Simulation summary

Compound  Space group  Functional  Result
LaCuF6  R-3  HSE06 hybrid DFT  magnetization M 0.2 Bohr magnetons per atom
Pt5NiGe3  Amm2  r2SCAN meta-GGA  lattice parameter along the a axis 3.579 Å; unit-cell edge length b 11.52 Å; lattice constant c 6.526 Å; density 15.46 g cm⁻³; average nearest-neighbor distance 2.451 Å